GaScN2 (P-4m2, tetragonal), under uniaxial strain of +3% in the [100] direction by GLLB-SC → reciprocal of the direction-averaged inverse hole effective mass 1.373 m₀
AgLiCl2 (R-3m, rhombohedral) by DFT (PBEsol) (remark: doubtful) → reciprocal of the direction-averaged inverse hole effective mass 1.998 m₀
Ti3La4O12 (R-3, rhombohedral), -0.75% isotropic strain within the (0001) plane by DFT (PBEsol) (remark: doubtful) → reciprocal of the direction-averaged inverse hole effective mass 1.283 m₀
ZnMgO2 (P-6m2, hexagonal) by r²SCAN+D3(BJ) → reciprocal of the direction-averaged inverse hole effective mass 1.016 m₀
SnSi5C6 (Cm, monoclinic) by revPBE → reciprocal of the direction-averaged inverse hole effective mass 0.568 m₀
Al2AsSb (P-4m2), -3% uniaxial strain along [100] by DFT (PBEsol) → reciprocal of the direction-averaged inverse hole effective mass 0.185 m₀, strain energy per atom 7.027 meV/atom, σ (uniaxial, tension positive) -2.875 GPa
half-Heusler BiCoZr, +1.5% isotropic strain within the (110) plane by r2SCAN meta-GGA (remark: doubtful) → reciprocal of the direction-averaged inverse hole effective mass 0.398 m₀
AlGa2As2Sb (Imm2, orthorhombic) by DFT-LDA → reciprocal of the direction-averaged inverse hole effective mass 0.095 m₀, shear modulus (VRH average) 39.88 GPa, modulus of elasticity (Hill average) 99.74 GPa
HgPNI2 (Amm2, orthorhombic), at 4 GPa by rev-vdW-DF2 → reciprocal of the direction-averaged inverse hole effective mass 0.653 m₀
TiSnBa2O6 (P4/mmm, tetragonal), -0.5% isotropic strain within the (110) plane by DFT (PBE) (remark: doubtful) → reciprocal of the direction-averaged inverse hole effective mass 1.082 m₀
AlNbO4 (P-4m2), at 4 GPa by mBJ (remark: doubtful) → reciprocal of the direction-averaged inverse hole effective mass 1.198 m₀
ZrSSe, sheet, +3% biaxial strain in its plane by DFT-LDA → reciprocal of the direction-averaged inverse hole effective mass 0.197 m₀, strain energy per atom 19.43 meV/atom, mean in-plane 2D stress (positive = tensile) 2.509 N/m
zircon-type ZrSiO4, +1.5% [001] uniaxial strain, lateral dimensions fixed by DFT (PBEsol) (remark: doubtful: the differences between the cells may be largely numerical noise or rounding) → reciprocal of the direction-averaged inverse hole effective mass 2.232 m₀
Cs2NaYCl6 (Fm-3m), at 0.5 GPa by DFT (PBEsol) (remark: doubtful) → reciprocal of the direction-averaged inverse hole effective mass 1.691 m₀
Sc7InN8 (C2/m), +0.5% biaxial strain in the (010) plane by r²SCAN+D3(BJ)-ATM → reciprocal of the direction-averaged inverse hole effective mass 0.414 m₀, strain energy per atom 0.857 meV/atom, mean in-plane stress (negative in compression) 2.384 GPa
TaLuO4 (P-4m2, tetragonal) by DFT (PBEsol) → reciprocal of the direction-averaged inverse hole effective mass 1.392 m₀
cubic TiSrO3 (Pm-3m, cubic), at 20 GPa by rev-vdW-DF2 (remark: doubtful) → reciprocal of the direction-averaged inverse hole effective mass 1.057 m₀
AlBNAs (P-6m2), +0.5% biaxial strain in the (0001) plane by SCAN (remark: doubtful) → reciprocal of the direction-averaged inverse hole effective mass 0.967 m₀
Sc3C2Br (P-3m1), on the lattice of Sc3C2Cl by DFT (PBEsol) (remark: doubtful) → reciprocal of the direction-averaged inverse hole effective mass 0.585 m₀
B2NP (Pmm2, orthorhombic), at 1 GPa by mBJ → reciprocal of the direction-averaged inverse hole effective mass 0.541 m₀
SnHf2Mg4SiN8 (P1, triclinic) by mBJ (remark: doubtful) → reciprocal of the direction-averaged inverse hole effective mass 2.774 m₀
LaYAl2O6 (P4/mmm), at 7.5 GPa by DFT (PBE) (remark: doubtful) → reciprocal of the direction-averaged inverse hole effective mass 0.855 m₀
KBiZr2O6 (Fm-3m) by r2SCAN meta-GGA (remark: doubtful) → reciprocal of the direction-averaged inverse hole effective mass 1.605 m₀
W4SSe6Te (Cm, monoclinic), (100) plane strained biaxially by -2.25%, remaining dimensions unchanged by r²SCAN+D3(BJ) → reciprocal of the direction-averaged inverse hole effective mass 1.036 m₀, strain energy per atom 16.71 meV/atom, mean in-plane stress (negative in compression) -5.889 GPa
PbGeTi2O6 (I4mm, tetragonal), -2% isotropic strain within the (001) plane by DFT (PBE) → reciprocal of the direction-averaged inverse hole effective mass 0.869 m₀, strain energy per atom 6.332 meV/atom, mean in-plane stress (negative in compression) -3.652 GPa
Hf2PbSiO8 (Pm, monoclinic), at the lattice parameters of TiHf2SiO8 by r2SCAN meta-GGA → reciprocal of the direction-averaged inverse hole effective mass 2.643 m₀
TaSbO5 (I4mm, tetragonal) by DFT (PBEsol) (remark: doubtful) → reciprocal of the direction-averaged inverse hole effective mass 1.442 m₀
VNbO5 (Cm, monoclinic) by PBE+U → reciprocal of the direction-averaged inverse hole effective mass 2.151 m₀
HfZr2GeO8 (Cm, monoclinic), at the lattice parameters of Zr2TiGeO8 by BLYP (remark: doubtful) → reciprocal of the direction-averaged inverse hole effective mass 5.309 m₀
Cr3Na3GeO8 (P2/m, monoclinic), under uniaxial strain of -2% in the [010] direction by DFT (PBEsol) → reciprocal of the direction-averaged inverse hole effective mass 3.226 m₀, largest on-site spin moment 2.719 Bohr magnetons, strain energy per atom 3.999 meV/atom, σ (uniaxial, tension positive) -5.799 GPa
TiMg2O4 (Fd-3m, cubic), at the lattice parameters of Mg2SiO4 by AM05 → reciprocal of the direction-averaged inverse hole effective mass 1.843 m₀
Al5P3As2 (R3m, rhombohedral), at the lattice parameters of Ga5P3As2 by r2SCAN meta-GGA → reciprocal of the direction-averaged inverse hole effective mass 0.381 m₀